Calculated properties

| formula | space group | case | theory | remark | long-wavelength refractive index (mean over directions) | observed |
|---|---|---|---|---|---|---|
| GaAl3As4 | Amm2 | +1.5% uniaxial strain along [100] | DFT-PBEsol | doubtful | 3.255 | Al0.75Ga0.25As (alloy, F-43m): refractive index = 3.027 (film, at 1550 nm, m-line grating coupling) |
| LaYAl2O6 | R32, no. 155 | ε_[11-20] = +1.2%, uniaxial | DFT-PBEsol | - | 2.125 | - |